AlN was studied in mBJ, where its calculated band gap equals 5.18 eV. In experiments on AlN (P63mc), the band gap is 6.2 eV (2H, 300 K).
orthorhombic Sb₂SSeI₂ (Pmn2₁, orthorhombic) was studied in PET-MAD-S 1.6+D3(BJ) (machine-learned potential), where its volume equals 31.0 Å³ per atom.
A freestanding sheet of GaSe (parallel-stacked bilayer, Se on top of Se) was studied in r2SCAN+D3(BJ), where its electron affinity equals 3.61 eV.
Within PET-OMat-S (machine-learned potential), MnPtTeSe (Pmma) (1 + 1 superlattice) (remark: not the ground state; doubtful: it relaxed to a cell whose proportions differ from the given one's by over 8%) is found to have a shear modulus (Hill average) of 18.97 GPa, a Young's modulus (Hill average) of 47.93 GPa and a highest zone-centre vibration of the computed cell of 235.3 cm⁻¹.
trigonal Cd₂STe (P3m1, trigonal) was studied in GGA-PBE, where its volume equals 31.0 Å³ per atom.
orthorhombic BaCaZr₂O₆ (Amm2, orthorhombic) was studied in LAK (remark: doubtful: it includes the strain energy of another functional's geometry), where its energy of formation equals -3.58 eV per atom.
A freestanding sheet of PbI₂ (bilayer, parallel stacking, I above subsurface I) was studied in r2SCAN+D3(BJ), where its ionization potential equals 6.59 eV.
Heusler TiCo2Sn (Fm-3m) was studied in LDA (VWN), where its net moment equals 0.45 μB per atom. Experiment gives TiCo2Sn (Fm-3m) a saturation moment per atom of 0.5 μB (low temperature compared to Tc, SQUID magnetometry).
Within PET-OMat-S (machine-learned potential), hexagonal TaWN₂ (P-6m2, hexagonal) is found to have a volume of 10.7 Å³ per atom.
orthorhombic WSiGe (Cmmm, orthorhombic) (superlattice period 1 + 1) was studied in GGA-PBEsol, where its density of states within about 0.4 eV of the Fermi level equals 0.192 states/eV per atom.
Within rev-vdW-DF2, Ge4SSeTe2 (Pm) is found to have a mean distance from Ge to its 3 nearest neighbours of 2.666 Å.
NbSTe (R3m) was studied in PBE+D3(BJ), where its volume equals 21.7 Å³ per atom.
Within GGA-PBEsol, tetragonal FeMoCo₃Pt₃ (P-4m2, tetragonal) (superlattice period 1 + 1) is found to have a net moment of 0.92 μB per atom.
Within PET-OMAD-S (machine-learned potential), a freestanding sheet of TiTe₂ (remark: doubtful: it includes the strain energy of another functional's geometry) is found to have an energy of formation of -0.69 eV per atom.
A freestanding sheet of AsSbSe₂Te (parallel-stacked bilayer, Se on top of Se) was studied in PBE+D3(BJ) (remark: doubtful), where its ionization potential equals 5.31 eV.
trigonal Y₂Nb₂N₄SeS (P3m1, trigonal) (superlattice period 2 + 2) was studied in PET-MAD-S 1.6 (machine-learned potential), where its volume equals 15.3 Å³ per atom.
Within PBE0, Ga3SbAs2 (P3m1) is found to have a calculated band gap of 0.49 eV.
hexagonal TaSnS₂ (P6₃/mmc, hexagonal) was studied in PET-MAD-S 1.6 (machine-learned potential), where its energy of formation equals -0.97 eV per atom.
tetragonal ScGaAlN₃ (I4mm, tetragonal) was studied in GGA-PBE (remark: doubtful: it includes the strain energy of another functional's geometry), where its energy of formation equals -0.97 eV per atom.
orthorhombic Co₂Pt₃Ni₃ (Pmmm, orthorhombic) was studied in GGA-PBEsol, where its energy of formation equals -0.06 eV per atom.
Within PBEsol+D3(BJ), AlGaN2 (P-4m2) (3 + 3 superlattice) is found to have a mean electron mass of 0.25 electron masses.
Mo2As2O (R-3m) was studied in GGA-PBEsol, where its density of states within about 0.4 eV of the Fermi level equals 0.706 states/eV per atom.
Within rev-vdW-DF2, a sheet of Ge2Sb2S5 (two layers, turned 180°, S over a deeper S) is found to have a binding energy of the two layers of 0.304 J/m².
hexagonal Sn (P6/mmm, hexagonal) was studied in PW91, where its density of states within about 0.4 eV of the Fermi level equals 0.502 states/eV per atom.